Simulation summary

Formula; Space group; System; Theory; Remark; Isotropic ¹⁴N hfcc [MHz]; Nitrogen-14 anisotropic hyperfine parameter (A∥ − a)/2 [MHz]; ¹⁴N NQCC [MHz]; EFG asymmetry (Vxx − Vyy)/Vzz; Local spin population from Voronoi analysis [electrons]; s contribution to the site's PAW-sphere spin magnetisation [electrons]
beta-Si3N4; P63/m; interstitial H next to interstitial O, charge 0, spin 1/2, about C1 symmetry, nucleus: N with 3 Si at 1.75 to 1.77 Å, 2.16 Å from the atom with the most spin; DFT-HSE06; this charge is never the stable one; 19.8; 17.5; -0.60; 0.18; 0.313; 0.011